Crystal, Symmetry, Case, Theory, Vertical distance of nitrogen above the slab's uppermost atom [angstrom], Closest contact distance from adsorbed nitrogen to any silicon atom [angstrom]
MoSi2, I4/mmm, "free-standing 0.78 nm thick (001) film, 6 atomic layers, both faces Si-terminated and cut 1.29 Å above the next Mo layer, with 9.7 N atoms/nm² adsorbed in an ordered layer on the top face", r2SCAN, 0.57, 1.70